According to r²SCAN, ordered Mn<sub>5</sub>Ge<sub>1.5</sub>Si<sub>1.5</sub> [Amm2] has a total magnetic moment per atom of 1.82 Bohr magnetons per atom.
According to HSE06, as a correction to r²SCAN+rVV10, GaCdCuS<sub>3</sub>(010) [Cm] has a HSE06 ionization potential of the most stable surface of 5.62 eV and an electron affinity (EA) from the HSE06 hybrid functional of 4.07 eV.
At the r²SCAN level, CrTiAs [P-62m] shows a compression modulus of 118 GPa.
At the the study of adsorption in HSE06+D4 (starting from r²SCAN+rVV10's structures) level, Cs<sub>2</sub>GeSe<sub>3</sub>(11-1) [C2/m] shows a HSE06+D4 adsorption energy of hydrogen of 1.04 eV.